Simulation summary

PET-OMAD, anharmonic (SCPH), on a structure that the potential relaxed and DFT didn't gives Mg11Cd4SnTe16 (space group I-42m) (temperature: 300) a lowest static phonon frequency in the supercell at room temperature (SCPH, machine-learned potential) of 18 cm⁻¹, a SCPH static frequency of the lowest cell-doubling phonon at room temperature with an MLIP of 18 cm⁻¹, a lowest static optical phonon frequency at Γ, if that mode is polar (SCPH, ML potential, 300 K) of 27 cm⁻¹, an anharmonicity measure σ including zero-point motion at room temperature from SCPH with a machine-learned potential of 0.28, a vibrational free energy at room temperature from SCPH with a machine-learned potential of -50.5 meV atom⁻¹ and a minimum T with no imaginary phonon modes (SCPH + MLIP) of 0.0 K. PET-OMAD, anharmonic (SCPH), on a structure that the potential relaxed and DFT didn't predicts that Ba₂SiSe₂S₂ (space group No. 11) (temperature: 300) has a lowest static phonon frequency in the supercell at room temperature (SCPH, machine-learned potential) of 26 cm⁻¹, a SCPH static frequency of the lowest cell-doubling phonon at room temperature with an MLIP of 26 cm⁻¹, an anharmonicity measure σ including zero-point motion at room temperature from SCPH with a machine-learned potential of 0.22, a vibrational free energy at room temperature from SCPH with a machine-learned potential of -32.0 meV atom⁻¹, a minimum T with no imaginary phonon modes (SCPH + MLIP) of 0.0 K and a MLIP-based SCPH anharmonicity σ at room temperature excluding zero-point fluctuations of 0.22. PET-OMat, anharmonic (SCPH), on a structure that the potential relaxed and DFT didn't gives fergusonite NbLuO₄ (temperature: 300) a lowest static phonon frequency in the supercell at room temperature (SCPH, machine-learned potential) of 54 cm⁻¹, a SCPH static frequency of the lowest cell-doubling phonon at room temperature with an MLIP of 54 cm⁻¹, an anharmonicity measure σ including zero-point motion at room temperature from SCPH with a machine-learned potential of 0.22, a vibrational free energy at room temperature from SCPH with a machine-learned potential of 34.6 meV atom⁻¹, a minimum T with no imaginary phonon modes (SCPH + MLIP) of 0.0 K and a MLIP-based SCPH anharmonicity σ at room temperature excluding zero-point fluctuations of 0.21. PET-OMAD, anharmonic (SCPH), on a structure that the potential relaxed and DFT didn't gives Hf₂CN₄ (space group No. 164) (temperature: 300) a lowest static phonon frequency in the supercell at room temperature (SCPH, machine-learned potential) of 18 cm⁻¹, a SCPH static frequency of the lowest cell-doubling phonon at room temperature with an MLIP of 18 cm⁻¹, an anharmonicity measure σ including zero-point motion at room temperature from SCPH with a machine-learned potential of 0.25, a vibrational free energy at room temperature from SCPH with a machine-learned potential of 63.0 meV atom⁻¹, a minimum T with no imaginary phonon modes (SCPH + MLIP) of 0.0 K and a MLIP-based SCPH anharmonicity σ at room temperature excluding zero-point fluctuations of 0.25.